Calculated properties

Q: What does RPBE//r2SCAN+rVV10 give for the reaction Al(acnac)* + F* + Hacnac(g) → Al(acnac)2* + HF(g) (acnac = 4-iminopent-2-en-2-olate) at the added Al atom (originally bonded to 5 F) on alpha-AlF₃ (011̄2) slab with one surplus AlF₃ formula unit on the surface (1.92 nm² cell) (remark: not checked against measurements; a state may be metastable)?
A: The ligand uptake energy (negative = exothermic) is -0.06 eV.

Q: What does r2SCAN+rVV10 give for the reaction Ga(C2H5)2* + F* + C2H6(g) → Ga(C2H5)3* + HF(g) at a top Ga atom (originally bonded to 5 F) on amorphous form of GaF₃ (1.39 nm² cell) (remark: not checked against measurements; a state may be metastable; one site of one small amorphous model)?
A: The ligand uptake energy (negative = exothermic) is 1.85 eV.

Task: estimate the HSE06-D3(BJ)//r2SCAN+rVV10 result for the reaction Hf* + F* + NH3(g) → Hf(NH2)* + HF(g) at a top Hf atom (originally bonded to 6 F; already out on the surface, 6.3 Å from its lattice site) on fluorinated monoclinic HfO2(-111), with 18.3 F per nm² (in a rebuilt form of the surface, 1.31 nm² cell) (remark: not checked against measurements; the surface has many rebuilt forms, and lower ones may exist; the surface is metastable, as it has a lower form).
Answer: ligand uptake energy (negative = exothermic) 0.77 eV

Q: What does rev-vdW-DF2//r2SCAN+rVV10 give for the reaction Hf(C2H5)3* + F* + C2H6(g) → Hf(C2H5)4* + HF(g) at a top Hf atom (originally bonded to 6 F) on HfF₄ (1̄11) surface (1.78 nm² cell) (remark: not checked against measurements)?
A: The ligand uptake energy (negative = exothermic) is 2.97 eV.